Computed values

one-OH-one-H-per-dimer Si(100)-(2×1) with all OH on the same side of the row, etch step (*Si)2(*SiH)Si(OH) + HF(g) → (*Si)2(*SiH)SiF + H2O(g) (HF replacing OH), lateral cell area of 1.18 nm² | transition-state theory on ωB97M-V//r²SCAN+rVV10 (remark: r2SCAN+rVV10 missed its lab check on barriers) | common logarithm of the reaction frequency per free site in s⁻¹ at 250 °C, gas supplied at 1 Torr: -0.4 | common logarithm of the reaction frequency per free site in s⁻¹ at 600 °C, gas supplied at 1 Torr: 0.5 | log10 of the rate constant (s⁻¹) from the adsorbed state at 25 °C: -2.5 | log10 of the rate constant (s⁻¹) from the adsorbed state at 250 °C: 3.7 | log10 of the rate constant (s⁻¹) from the adsorbed state at 600 °C: 7.0
a-SiO2 surface with OH coverage of 4.1 nm⁻², etch step (*O)3SiF + ClF3(g) → (*O)2SiF2 + *OClF2 (ClF3 breaking the Si-O back bond), Si center, neighbors before reaction F (1.59 Å), O (1.60 Å), O (1.61 Å) and O (1.63 Å), scission of the 1.63 Å bond, 1.45 nm² cell | transition-state theory on rev-vdW-DF2//r²SCAN+rVV10 (remark: r2SCAN+rVV10 missed its lab check on barriers; a lower path may exist; one patch of a glass that a learned potential made; one site of one small amorphous model; the reference surface relaxed to a lower form; the surface is metastable, as it has a lower form) | decadic logarithm of the barrier-crossing frequency per vacant site in s⁻¹ from the gas at 1 Torr and 25 °C: -2.2 | decadic logarithm of the barrier-crossing frequency per vacant site in s⁻¹ from the gas at 1 Torr and 250 °C: -1.0 | decadic logarithm of the barrier-crossing frequency per vacant site in s⁻¹ from the gas at 1 Torr and 600 °C: -0.2 | log10 of the rate constant in s⁻¹ for reaction from the adsorbed state at 25 °C: -0.7 | log10 of the rate constant in s⁻¹ for reaction from the adsorbed state at 250 °C: 4.8 | log10 of the rate constant in s⁻¹ for reaction from the adsorbed state at 600 °C: 7.8